Computed values

compound, system, functional, remark, C_Q (e²qQ/h) of ⁶⁷Zn [MHz]
underdense amorphous InGaZnO4 of density 5.53 g/cm³, "Zn atom (bonded to 4 O; 2.50 Å from the defect) at interstitial H (charge +1; as a hydroxyl; nearest metals Zn at 2.5 Å, Ga at 2.5 Å, Zn at 2.5 Å, Ga at 2.7 Å and Zn at 3.0 Å)", LAK on r²SCAN geometries, "such values missed their lab check; a learned potential made the glass; the sign means little, as η is near 1", 26.4